monoclinic PbZr2GeS6Se2 (space group #8) was studied in r2SCAN+D3(BJ) (remark: doubtful: the cell and its end members may not have kept one structure), where its formation energy referenced to the Cmc21 phases of ZrGeS3Se and ZrPbS3Se equals 16.12 meV per atom.